Task: estimate the r²SCAN result for a Zn atom (bonded to 4 O; 3.71 Å from the defect) at an O vacancy holding one H (charge +1; as H on metal; the missing O was bonded to 1 In, 1 Ga and 2 Zn; nearest metals Ga at 1.7 Å, In at 2.2 Å, Zn at 2.9 Å, Zn at 3.0 Å and Zn at 3.0 Å) in amorphous In-Ga-Zn oxide (In:Ga:Zn = 3:1:2) (remark: such values missed their lab check; a learned potential made the glass; includes a lasting rearrangement of the glass).
Answer: electric quadrupole interaction constant C_Q(⁶⁷Zn) -23.1 MHz and electric field gradient asymmetry parameter 0.86